Calculated properties

Calculations on gaseous InMe2F (name: fluorodimethylindium) with binary-encounter-Bethe (BEB) theory on G0W0 levels//ωB97X-D3(BJ) (remark: this method missed its lab check) yield a σ<sub>max</sub> (total electron-impact ionization) of 11.8 Å².
With ωB97X-D3(BJ), we obtain for the transition state of the gas-phase reaction Si(OCH3)3(CH2CH2CH3) + cyclo[NHSiH2NHSiH2] → Si(OCH3)2(CH2CH2CH3)(NHSiH2NHSiH2OCH3) (singlet path, step 2 of 2; second reactant: a molecular model of a silazane ring of two Si; surface modeled: silicon nitride) a magnitude of the imaginary vibrational frequency of 52 1/cm and a Hirshfeld charge of the first reactant fragment of 0.03 e.
With RPBE on rescaled r2SCAN geometries, we obtain for a freestanding 1.49-nm-thick (11-20)-oriented thin film of hexagonal IrAl<sub>3</sub> [P6<sub>3</sub>/mmc] (number of atomic layers: 7, T: 300 K, transport axis: [0001]) (remark: not checked against measurements) a width-normalized ballistic conductance at ΔE<sub>F</sub> = -0.2 eV of 4.25 G₀/nm, a width-normalized ballistic conductance at ΔE<sub>F</sub> = -0.1 eV of 4.14 G₀/nm, a width-normalized ballistic conductance at ΔE<sub>F</sub> = +0.1 eV of 4.16 G₀/nm and a width-normalized ballistic conductance at ΔE<sub>F</sub> = +0.2 eV of 4.53 G₀/nm.
Calculations on an O atom (bonded to 1 In and 2 Ga; to 2 In and 2 Ga without the defect; 3.35 Å from the defect) at an O vacancy with one H 2.6 Å away (charge -1; as H on metal; the missing O was bonded to 3 In and 1 Ga; the metals nearest to the vacant site are In at 1.7 Å, Ga at 2.2 Å, In at 2.2 Å, Ga at 2.5 Å and Ga at 3.5 Å) in amorphous In-Ga oxide (In:Ga = 2:1) with HSE06 on r2SCAN geometries (remark: such values missed their lab check; a learned potential made the glass; metals trap two of the electrons, and in HSE06 such forms are almost never as stable as charge +1) yield a ¹⁷O C_Q of 5.13 MHz.
Calculations on an In atom (with a share of the trapped electrons; neighbours O at 2.19, 2.24, 2.27, 2.58 and 2.64 Å; nearest metal In at 3.08 Å; 1.48 Å from the defect) at an O vacancy (charge 0; the missing O was bonded to 3 In and 1 Ga; nearest metals In at 1.5 Å, In at 2.4 Å, Ga at 2.5 Å, In at 2.6 Å and In at 2.8 Å) in amorphous In-Ga-O with In:Ga = 3:1 with DFT (r2SCAN) (remark: not checked against measurements; a learned potential made the glass; it may ionize in a larger cell; includes a lasting rearrangement of the glass; with the core hole its sign may differ) yield an initial-state chemical shift of the In 1s binding energy from its mean in the defect-free film of 0.41 eV and an initial-state chemical shift of the In 1s XPS binding energy from the same atom's defect-free value of 0.54 eV.
With ωB97X-D3(BJ), we obtain for gaseous Mo(OOSi(OSiH3)3)(OH)F4 a total dipole moment of 2.33 D.
Calculations on an O atom (bonded to 1 Ga and 2 Zn; 2.89 Å from the defect) at an O vacancy holding two H (charge +2; as one H on metal and a hydroxyl; the missing O was bonded to 1 In, 1 Ga and 2 Zn; nearest metals Ga at 1.9 Å, Zn at 2.0 Å, In at 2.6 Å, Ga at 3.3 Å and Zn at 3.5 Å) in a-InGaZnO (In:Ga:Zn = 1:1:4) with HSE06 on r2SCAN geometries (remark: such values missed their lab check; a learned potential made the glass; the structure isn't a minimum in HSE06) yield a ¹⁷O C_Q of 5.93 MHz.
Calculations on an Ag substitutional in cubic Co [Fm-3m] with DFT (PBEsol) (remark: the same calculation in RPBE missed its lab check) yield a principal value of the isotropic elastic dipole tensor, P (positive = expansive) of 9.4 eV.